crystal & space group & case & method & result \\
\hline
V$_3$GaO$_8$ & Cm & uniaxial [010] strain of -2.4% & GGA-PBEsol & largest local magnetic moment (spin contribution) 0.708 Bohr magnetons; ΔE vs. the undeformed cell 4.870 meV per atom; longitudinal stress in uniaxial tension (+) or compression (−) -5.675 GPa \\
half-Heusler NaCdAs & - & - & PET-MAD-S 1.6 (machine-learned potential) & frequency of the lowest Γ-point optical mode (negative values denote imaginary frequencies) 127.8 cm^-1 \\